crystal, case, theory, remark, result
Mo((CH3)3CN)2 adsorbed on Mo(321), -, RPBE//rev-vdW-DF2, the same calculation in rev-vdW-DF2 missed its lab check, formation energy w.r.t. Mo(s) + CH₄(g) + NH₃(g) + H₂(g) 5.86 eV
gas-phase dissociation GeHEt⁺ → GeEt + H⁺, -, ωB97M-V//ωB97X-D3(BJ), not checked against measurements, energy change on dissociation at 0 K 8.19 eV
bixbyite Y₂O₃, Au interstitial, r2SCAN, the spin is unsure; a lower state may be missing; the guest may have taken a host atom's site, N_unpaired (q = -1) 0.0
Mo monomer on Ru(0001) with a quarter of the first-layer atoms replaced by Pb, -, r²SCAN+rVV10, "this method missed its lab check on metal adatoms; the adatom is metastable, as it's lower once it enters or rearranges the surface; the program warned about an electronic state; the slab's magnetism may be an artefact; the added element's arrangement is assumed", "Ead, free-atom reference (negative for exothermic adsorption) -4.411 eV"
adsorbate-free AlN(101̄0), "reaction N2H4(g) → N2H3* + H* (dissociative adsorption; N2H3 goes to the Al atom and H to the N atom) at two bonded surface atoms (bare Al and bare N), in-plane supercell area 1.23 nm²", r²SCAN+rVV10, this method missed its lab check on barriers, activation energy from the adsorbed state 0.48 eV; transition state energy with respect to the isolated reactants -2.22 eV; activation energy of the reverse reaction 1.49 eV
bare Si(100) in the p(2×2) buckled-dimer reconstruction, "reacted H2Se (split into HSe (on Si) and H (on Si)), coverage = 0.85/nm2", r²SCAN on r²SCAN+rVV10 geometries, other products may be lower, adsorbate-induced VL shift vs. the surface before adsorption 0.04 eV
bare rutile SnO2(110), surface Sn atom (bonded to 5 O; 1.6 Å below the surface's top heavy atom; one of 6 alike), r²SCAN on r²SCAN+rVV10 geometries, "less sure, as electrons probably drifted into a level that the hole pulls down", "Q_Bader of Sn (final state, incl. core-hole charge) 2.73 e"
polar tetragonal (P4mm) BaTiO₃(001) slab between the (001) faces of two short-circuited platinum electrodes, "17 cation planes thick, ending in BaO, at -2% biaxial strain, fcc Pt strained to fit the film, abrupt single-domain model, at the interface that the polarization points toward", r²SCAN+rVV10, not checked against measurements, "interface distance d from the film's terminal cations to the electrode's first atomic layer 3.12 Å; interface-plane rumpling on the electrode side 0.02 Å; Bader charge summed over the near half of the electrode, per interface area -2.20 e/nm²; avg. Bader charge, outermost film O -1.24 e; maximum height of the film's O atoms above its outermost cation plane -0.28 Å"
"clean NiSi(010) (Pnma setting, b the shortest axis)", "surface Ni atom (bonded to 4 Si, and to Cl of the adsorbate; 0.2 Å above the adsorbate-free surface's top heavy atom) beside intact adsorbed AlCl3, coverage = 0.89/nm2", r²SCAN on r²SCAN+rVV10 geometries, "the thin slab distorts; the surface is metastable, as it has a lower form", "atoms-in-molecules (AIM) charge on Ni in the ground state -0.32 e; Q_Bader of Ni (final state, incl. core-hole charge) 0.04 e"
gas-phase reaction Hf(CH3)2Cp2 + cyclo[OSiH2OSiH2] → Hf(OSiH2OSiH2(cyclo[CHCHCHCHCH]))(CH3)2Cp, second reactant: a molecular model of a siloxane ring of two Si; surface modeled: silica, transition-state theory with Eckart tunneling on PBE0-D3(BJ)//ωB97X-D3(BJ), not checked against measurements, log₁₀ of the second-order rate constant (cm³ molecule⁻¹ s⁻¹) in the infinite-pressure limit at 100 °C -24.3; log₁₀ of the second-order rate constant (cm³ molecule⁻¹ s⁻¹) in the infinite-pressure limit at 200 °C -22.4; log₁₀ of the second-order rate constant (cm³ molecule⁻¹ s⁻¹) in the infinite-pressure limit at 300 °C -21.1; log₁₀ of the second-order rate constant (cm³ molecule⁻¹ s⁻¹) in the infinite-pressure limit at 400 °C -20.2
interstitial Ru in amorphous La₂Si₂O₇, "defect charge +3, EF at mid-gap, mean over cells (lowest-energy site in each)", r²SCAN+rVV10 on r²SCAN geometries, not checked against measurements; a learned potential made the glass; the glass settled further in some cells, formation energy in the Ru-rich limit (bulk Ru reference) 3.39 eV; dissolution energy with respect to a free Ru atom -3.28 eV
the reaction Al(N(CH3)2)2Cl* → Al(N(CH3)2)2* + Cl* on Al-terminated RuAl(100), -, r²SCAN+rVV10//rev-vdW-DF2, the same calculation in rev-vdW-DF2 missed its lab check, "reaction barrier measured from the adsorbed reactant 0.84 eV; apparent activation barrier, referenced to the gas-phase reactant -2.53 eV"
gas-phase reaction HF + SiCl(OSiH3)3 → HCl + SiF(OSiH3)3, second reactant: a molecular model of a chloride; surface modeled: silica, PW6B95-D3(BJ)//ωB97X-D3(BJ), not checked against measurements, "enthalpy of activation at 298 K (singlet pathway, from separated reactants) 102.5 kJ/mol"
Al(CH₃)ClF(ads) → Al(CH₃)F(ads) + Cl(ads) on Al-terminated Al₃Ti(110), -, optB88-vdW//rev-vdW-DF2, this method puts whole depositions too far uphill, reaction energy for separately adsorbed reactants and products 0.26 eV
MgO, "Cr incorporated on the Mg sublattice, minimum-energy configuration at every charge state", DD-r²SCAN, the supercell may bias an open shell's anisotropy; not checked against measurements, "P_min (q = 0), lowest principal value of the elastic dipole tensor Pij (P > 0 for expansion) 1.4 eV; median of the three elastic dipole tensor eigenvalues for the defect with charge 0 (positive when the crystal tends to expand) 1.4 eV; largest principal value of the elastic dipole tensor in charge state 0 (positive for lattice expansion) 8.1 eV"
CrB-type AlHf, "r²SCAN meta-GGA geometry, axes labelled b, c, a from longest to shortest", HSE06, -, areal ballistic conductance for transport normal to the (111) plane 0.723 ×10¹⁵ S/m²